When an O atom (bonded to 1 In and 2 Ga; 3.35 Å from the defect) at an O vacancy holding one H (charge -1; as H on metal; the missing O was bonded to 2 In and 1 Zn; nearest metals Zn at 1.7 Å, In at 1.7 Å, In at 2.3 Å, Zn at 3.2 Å and In at 3.3 Å) in amorphous InGaZnO4 of low density (5.53 g/cm³) is calculated with HSE06 on r²SCAN geometries (remark: such values missed their lab check; a learned potential made the glass; metals trap two of the electrons, and in HSE06 such forms are almost never as stable as charge +1), the ¹⁷O C_Q is 4.07 MHz.